Task: estimate the PBE result for trigonal WNbS3Se (P3m1) (in the unit cell of WVS3Se).
Answer: near-Fermi-level density of states (DOS, window half-width ≈ 0.2 eV) 0.479 states/eV per atom

Q: What does PBE give for an isolated sheet of GeSe (+3% in-plane biaxial strain)?
A: The E_vac − E_CBM is 3.60 eV.